| compound | system | theory | remark | lower limit of log10 r<sub>uptake</sub>(Ru(0001)) − log10 r<sub>uptake</sub>(HfO<sub>2</sub>) at 250 °C | upper limit of log10 of the uptake rate on Ru(0001) over that on HfO<sub>2</sub> at 250 °C |
|---|---|---|---|---|---|
| clean Ru(0001) compared with amorphous HfO<sub>2</sub> with an OH density of 6.7 nm⁻² | initial uptake of MoO2Cl2 after the inhibitor butylphosphonic acid (100 Pa; a full layer wherever it stays), precursor pressure at the surface 10 Pa | transition-state theory on rev-vdW-DF2//r2SCAN+rVV10 (no better than guessing on published processes) | this method missed its lab check on sticking probabilities; first steps on ideal surfaces, not a film's selectivity; one patch of a glass that a learned potential made; the limits are for a further step that takes 1 s or no time; this approach missed its lab check on selectivity; uptake on HfO2 is rough | -8.0 | 3.9 |